With BSE on r2SCAN, we obtain for WOF4 [I4, No. 79] a X-ray linear dichroism (XLD) at the oxygen K edge of 6.73 Mb and an energy of the first O K-edge peak below the conduction band minimum (BSE) of 3.9 eV.